Calculated properties

Calculations on the reaction ScCl3* + SiCl3* → ScCl2* + SiCl4* on Sc/Si-terminated ScSi(010) (axes c < a < b) with harmonic transition-state theory on rev-vdW-DF2 (remark: this method missed its lab check on barriers; only an estimate, as no saddle converged; a reactant or product has no intact minimum; further bonds break past the saddle) yield a lg(kf/s⁻¹) at 200 °C, site-normalised, unit coverages of -29.7, a lg(kf/s⁻¹) at 300 °C, site-normalised, unit coverages of -21.9 and a lg(kf/s⁻¹) at 400 °C, site-normalised, unit coverages of -16.5.